Formula & Symmetry & Functional & Result & observed \\
\hline
Ag1 Lu1 O8 S2 & P2_1/m & r2SCAN shifted to the HSE06 gap & long-wavelength refractive index 1.68; electronic part of the relative permittivity (ε_el) 2.84; optical constant n at 589 nm 1.70; optical anisotropy Δn in the long-wavelength limit 0.038; birefringence Δn at 589 nm 0.039; Abbe number 72 & - \\
Br1 I1 Nb2 S2 & Imm2 & r2SCAN+rVV10 shifted to the HSE06 gap & long-wavelength refractive index 3.03; electronic part of the relative permittivity (ε_el) 9.19; optical constant n at 589 nm 3.44; optical anisotropy Δn in the long-wavelength limit 0.232; birefringence Δn at 589 nm 1.687; direct absorption edge (α = 1 μm⁻¹) 0.92 eV & - \\
Cl8 Cr1 Sn2 Tl1 & P-1 & r2SCAN+U+rVV10 shifted to the HSE06 gap & long-wavelength refractive index 2.07; electronic part of the relative permittivity (ε_el) 4.30; optical constant n at 589 nm 2.16; optical anisotropy Δn in the long-wavelength limit 0.107; birefringence Δn at 589 nm 0.123; Abbe number 17 & - \\
FrSbTeO6 & Imma & r2SCAN shifted to the HSE06 gap & long-wavelength refractive index 1.89; electronic part of the relative permittivity (ε_el) 3.58; optical constant n at 589 nm 1.94; optical anisotropy Δn in the long-wavelength limit 0.014; birefringence Δn at 589 nm 0.014; direct absorption edge (α = 1 μm⁻¹) 3.33 eV & - \\
Bi1 La3 O6 & R-3 & r2SCAN shifted to the HSE06 gap & long-wavelength refractive index 2.09; electronic part of the relative permittivity (ε_el) 4.36; optical constant n at 589 nm 2.15; optical anisotropy Δn in the long-wavelength limit 0.024; birefringence Δn at 589 nm 0.029; Abbe number 25 & - \\
Br2 I1 K5 O1 & Immm & r2SCAN+rVV10 shifted to the HSE06 gap & long-wavelength refractive index 1.64; electronic part of the relative permittivity (ε_el) 2.69; optical constant n at 589 nm 1.67; optical anisotropy Δn in the long-wavelength limit 0.011; birefringence Δn at 589 nm 0.014; direct absorption edge (α = 1 μm⁻¹) 3.12 eV & - \\
CsGaCl3 & P-1 & r2SCAN+rVV10 shifted to the HSE06 gap & long-wavelength refractive index 1.73; electronic part of the relative permittivity (ε_el) 2.99; optical constant n at 589 nm 1.76; optical anisotropy Δn in the long-wavelength limit 0.022; birefringence Δn at 589 nm 0.029; Abbe number 34 & - \\
Cs6 F16 Ni5 & Cmce & r2SCAN+U shifted to the HSE06 gap & long-wavelength refractive index 1.53; electronic part of the relative permittivity (ε_el) 2.35; optical constant n at 589 nm 1.54; optical anisotropy Δn in the long-wavelength limit 0.006; birefringence Δn at 589 nm 0.006; Abbe number 76 & - \\
Al3 N1 O3 & R-3m & r2SCAN shifted to the HSE06 gap & long-wavelength refractive index 1.80; electronic part of the relative permittivity (ε_el) 3.22; optical constant n at 589 nm 1.81; optical anisotropy Δn in the long-wavelength limit 0.016; birefringence Δn at 589 nm 0.017; Abbe number 67 & - \\
Cs1 F3 O1 V1 & Pbam & r2SCAN+U shifted to the HSE06 gap & long-wavelength refractive index 1.61; electronic part of the relative permittivity (ε_el) 2.59; optical constant n at 589 nm 1.63; optical anisotropy Δn in the long-wavelength limit 0.175; birefringence Δn at 589 nm 0.188; Abbe number 51 & - \\
Y2CF2 & P-3m1 & r2SCAN shifted to the HSE06 gap & long-wavelength refractive index 2.46; electronic part of the relative permittivity (ε_el) 6.06; optical constant n at 589 nm 3.04; optical anisotropy Δn in the long-wavelength limit 0.231; birefringence Δn at 589 nm 0.762; direct absorption edge (α = 1 μm⁻¹) 2.15 eV & - \\
aluminum arsenate (AlAsO4) & I4_1md & r2SCAN shifted to the HSE06 gap & long-wavelength refractive index 1.90; electronic part of the relative permittivity (ε_el) 3.61; optical constant n at 589 nm 1.93; optical anisotropy Δn in the long-wavelength limit 0.059; birefringence Δn at 589 nm 0.054; Abbe number 38 & AlAsO4 (trigonal, P3121): refractive index = 1.596 (at 589.6 nm) \\
F7 H5 K2 & P2_1/c & r2SCAN shifted to the HSE06 gap & long-wavelength refractive index 1.33; electronic part of the relative permittivity (ε_el) 1.78; optical constant n at 589 nm 1.34; optical anisotropy Δn in the long-wavelength limit 0.018; birefringence Δn at 589 nm 0.019; Abbe number 130 & - \\
Cs1 F1 Se2 U1 & P2_1/m & r2SCAN+rVV10 shifted to the HSE06 gap & long-wavelength refractive index 2.08; electronic part of the relative permittivity (ε_el) 4.31; optical constant n at 589 nm 2.20; optical anisotropy Δn in the long-wavelength limit 0.362; birefringence Δn at 589 nm 0.507; direct absorption edge (α = 1 μm⁻¹) 2.58 eV & - \\
Bi1 Cl1 O3 Ti1 & C2/m & r2SCAN+rVV10 shifted to the HSE06 gap & long-wavelength refractive index 2.27; electronic part of the relative permittivity (ε_el) 5.14; optical constant n at 589 nm 2.36; optical anisotropy Δn in the long-wavelength limit 0.126; birefringence Δn at 589 nm 0.146; Abbe number 19 & - \\
Br3 Ge1 H3 S1 & Pc & r2SCAN+rVV10 shifted to the HSE06 gap & long-wavelength refractive index 2.22; electronic part of the relative permittivity (ε_el) 4.94; optical constant n at 589 nm 2.54; optical anisotropy Δn in the long-wavelength limit 0.124; birefringence Δn at 589 nm 0.299; direct absorption edge (α = 1 μm⁻¹) 1.99 eV & - \\